{"formula": "AcOF (actinium oxyfluoride)", "sg": "R-3m, rhombohedral", "xc": "r2SCAN shifted to the HSE06 gap", "long-wavelength limit of the optical refractive index n∞": 1.79, "electronic dielectric constant": 3.19, "n at 589 nm": 1.81, "birefringence in the long-wavelength limit": 0.015, "Δn at 589 nm": 0.016, "Abbe number (νd)": 56}